{"formula": "OH-terminated α-cristobalite SiO2(101), 4.9 single SiOH/nm²", "case": "reaction O-H* + Co(acac)2 → O-Co(acac)* + Hacac (first ligand exchange), periodic surface cell, 1.63 nm²", "xc": "ωB97M-V//r²SCAN+rVV10", "remark": "not checked against measurements", "energy required to desorb the gaseous product [eV]": 1.18}